DFT results

* rhombohedral Ta4TiC5 (R-3m, #166): HSE12s D(E) averaged from about 0.4 eV below to about 0.4 eV above E_F 0.257 states/eV per atom